DFT results

With r2SCAN+rVV10, we obtain for a BaF2(111) [Fm-3m]/Tl2PtCl6(111) [Fm-3m] stack a work of separation W_sep of 0.307 J/m2, a shortest film–substrate distance of 2.63 Å and an interfacial dipole of -0.391 eV.
Calculations on InN(10-10) [P63mc] on a ScAl3N4(010) [Cm] [wurtzite (11-20)] substrate with r2SCAN+rVV10 with HSE06 band edges yield a valence band offset ΔEv (positive if lower in ScAl3N4) of 0.823 eV and a conduction band offset ΔEc (positive if lower in ScAl3N4) of -3.53 eV.
Calculations on NaI(100) [Fm-3m] on a Te(10-10) [P3121] substrate with r2SCAN+rVV10 with HSE06 band edges yield a valence band offset ΔEv (positive if lower in Te) of -1.48 eV and a conduction band offset ΔEc (positive if lower in Te) of 2.57 eV.
With r2SCAN+rVV10 with HSE06 band edges, we obtain for R3m NiS(11-20) on Fm-3m Li2Te(111) (remark: this method failed a lab check: a barrier's change between two metals on one substrate) an n-type Schottky barrier height of 2.71 eV and a p-type Schottky barrier height of 0.208 eV.
With r2SCAN+rVV10 with HSE06 band edges, we obtain for GaN(11-20) [P63mc] on a CaF2(110) [Fm-3m] substrate, coincidence cell 3 a valence band offset ΔEv (positive if lower in CaF2) of 3.96 eV and a conduction band offset ΔEc (positive if lower in CaF2) of -2.33 eV.
With r2SCAN+rVV10, we obtain for P63/mmc Ti(10-10) on Fm-3m NaI(100) (remark: this method failed a lab check: work of separation) a work of separation W_sep of 0.893 J/m2.
Calculations on Na5Mg6Zn4Al5S20 [No. 8] with r2SCAN yield a crystallographic density Dx of 2.69 g/cm³, an energy relative to the most stable decomposition products of 106 meV per atom and an E_coh of 3.77 eV atom⁻¹.
Calculations on SnO2(100) [P42/mnm] with a V3B2(201) [P4/mbm] overlayer with r2SCAN+rVV10 with HSE06 band edges (remark: this method failed a lab check: a barrier's change between two metals on one substrate) yield an n-type Schottky barrier height of -0.502 eV and a p-type Schottky barrier height of 3.35 eV.
Calculations on the interface of In0.375Ga0.625As0.4375Sb0.5625 with AlSb grown on AlSb(001) with HSE06 with spin–orbit coupling yield a conduction band offset ΔEc (positive if lower in In0.375Ga0.625As0.4375Sb0.5625) of 1.04 eV, a valence band offset ΔEv (positive if lower in AlSb) of 0.320 eV, a computed band gap Eg of In0.375Ga0.625As0.4375Sb0.5625 of 0.184 eV and a computed band gap Eg of AlSb of 1.54 eV.
Calculations on CoNi3Si8 [Pm-3m] with r2SCAN+rVV10 yield a r2SCAN+rVV10 work of adhesion to SrTiO3(001) of 2.04 J/m2.
Calculations on a NdPt2(110) [Fd-3m]/InGaP2(112) [P-4m2] [zincblende (110)] stack with r2SCAN+rVV10 (remark: this method failed a lab check: work of separation) yield a work of separation W_sep of 2.16 J/m2.
Calculations on a CaF2(110) [Fm-3m]/CuBr(110) [F-43m] stack with r2SCAN+rVV10 yield a work of separation W_sep of 0.362 J/m2, a shortest film–substrate distance of 2.08 Å and an interfacial dipole of -1.75 eV.
Calculations on a CaF2(110) [Fm-3m]/Ca3SiO(100) [Pnma] stack with r2SCAN+rVV10 yield a work of separation W_sep of 1.14 J/m2, a shortest film–substrate distance of 2.21 Å and an interfacial dipole of -0.790 eV.
Calculations on In0.25Ga0.75As/In0.125Al0.375Ga0.5As on In0.25Ga0.75As(001) with HSE06 with spin–orbit coupling yield a conduction band offset ΔEc (positive if lower in In0.25Ga0.75As) of 0.479 eV, a valence band offset ΔEv (positive if lower in In0.125Al0.375Ga0.5As) of 0.168 eV, a computed band gap Eg of In0.25Ga0.75As of 0.883 eV and a computed band gap Eg of In0.125Al0.375Ga0.5As of 1.53 eV.
With r2SCAN+rVV10, we obtain for an Au(111) [Fm-3m]/CaSnO3(001) [Pnma] stack, coincidence cell 2 (remark: this method failed a lab check: work of separation) a work of separation W_sep of 1.05 J/m2.
Calculations on the interface of In0.25Ga0.75As0.75Sb0.25 with In0.125Al0.625Ga0.25As0.4375Sb0.5625 grown on InP(001) with HSE06 with spin–orbit coupling yield a conduction band offset ΔEc (positive if lower in In0.25Ga0.75As0.75Sb0.25) of 0.817 eV, a valence band offset ΔEv (positive if lower in In0.125Al0.625Ga0.25As0.4375Sb0.5625) of 0.0565 eV, a computed band gap Eg of In0.25Ga0.75As0.75Sb0.25 of 0.534 eV and a computed band gap Eg of In0.125Al0.625Ga0.25As0.4375Sb0.5625 of 1.41 eV.